Calculated properties

crystal & symmetry & theory & remark & energy relative to the composition-weighted average of Ag$_2$HgSiSeTe$_3$ and Na$_2$HgSiSeTe$_3$ in their Cm forms [meV atom⁻¹] \\
\hline
HgAgNaSiSeTe$_3$ & P1 & r²SCAN & doubtful: the cell and its end members may not have kept one structure & 13.88 \\